Simulation summary

crystal  case  functional  remark  result
CH<sub>3</sub>CH* on N/Ti-terminated TiN(100)  -  rev-vdW-DF2  -  smallest bond length between C of the adsorbate and N of the surface 1.46 Å; smallest bond length between C of the adsorbate and Ti of the surface 2.17 Å; maximum C–H bond distance in the adsorbate 1.13 Å; d(C–C) in the adsorbate 1.52 Å
CF2 adsorbed on θ-TaN(0001), with a full layer of NH in the places of the next N  coverage 1.12 per nm², intact  r2SCAN+rVV10  an idealized termination; at best metastable, as a reacted form is lower in r2SCAN+rVV10; a bond of the surface opens  shortest C_ads–N_surf bond distance 1.25 Å; largest change in C-F bond length on adsorption 0.028 Å